First-principles data

crystal, space group, theory, remark, result
Mg2Cd2TeS3, Pm, DFT-PBEsol, doubtful: it relaxed to a cell whose proportions differ from the given one's by over 8%, bulk modulus B 30 GPa
Rb2AuF, R-3m, DFT-r2SCAN, -, lattice parameter along the a axis 4.285 Å; lattice parameter c 22.86 Å; density 5.302 g/cc; average nearest-neighbor distance 3.016 Å